## SnAu4Ag4 [I4/mmm], 197Au Mössbauer spectroscopy
r2SCAN results
quadrupolar splitting for Au: -0.32 mm/s
EFG tensor eigenvalue Vzz for Au: -3.00 ×10²¹ V/m²
(Vxx − Vyy)/Vzz at the Au site: 0.20

## MnCO5 [P1]
r2SCAN+U+rVV10 results
elastic stiffness constant C11: 76.5 GPa
elastic stiffness constant C12: 34.1 GPa
elastic stiffness constant C13: 15.5 GPa
elastic stiffness constant C22: 123 GPa
elastic stiffness constant C23: 12.9 GPa
elastic stiffness constant C33: 22.1 GPa

## CuCoAs [P4/nmm]
r2SCAN results
Curie–Weiss temperature: 54 K

## TiMnIr6 [P4/mmm]
r2SCAN with spin–orbit coupling results
Mn orbital moment for magnetization along the c axis: 0.069 μ_B

## RuCaBN [P4/nmm]
r2SCAN results
visible transmittance T_vis at a film thickness of 10 nm: 39 %

## C9H7AgN2 [P2_1], S-for-N substitution, Wyck. 2a, frac. coords. 0.02 0.51 0.29
r2SCAN+rVV10 with HSE06 band edges results
ZPL (h⁺ capture at q = 0): 1.89 eV
relaxation energy E_rel (hole capture, initial charge 0): 0.29 eV
avg. phonon energy (h⁺ capture at q = 0): 103 meV
Eem (radiative h⁺ capture, initial charge 0): 1.60 eV
full width at half maximum of the emission band at 300 K for hole capture at charge 0: 0.42 eV

## TaFeRhPt [Pmmm]
r2SCAN results
EFG tensor eigenvalue Vzz for Pt: 5.90 ×10²¹ V/m²
(Vxx − Vyy)/Vzz at the Pt site: 0.19

## TaIrAl2 [P4/mmm], 193Ir Mössbauer spectrum
r2SCAN results
quadrupolar splitting for Ir: 2.10 mm/s
EFG tensor eigenvalue Vzz for Ir: 13.6 ×10²¹ V/m²
(Vxx − Vyy)/Vzz at the Ir site: 0.00

## GaZn2CuS4 [I-42m], neutral Ga vacancy, Ga-rich limit
r2SCAN results
remark: ends as Cu on Ga's site beside a vacancy of Cu
formation energy E_f: 3.21 eV

## Rh(110)/1L MoSSe (Se side down)
r2SCAN+rVV10 results
shift of the vacuum level caused by the 2D overlayer: 0.642 eV

## CeAu4Zn2 [I4/mmm], 197Au Mössbauer spectrum
r2SCAN results
quadrupolar splitting for Au: 1.52 mm/s
EFG tensor eigenvalue Vzz for Au: 13.7 ×10²¹ V/m²
(Vxx − Vyy)/Vzz at the Au site: 0.56

## SrSbF [P2_1/m]
r2SCAN+rVV10 results
visible transmittance T_vis at a film thickness of 10 nm: 57 %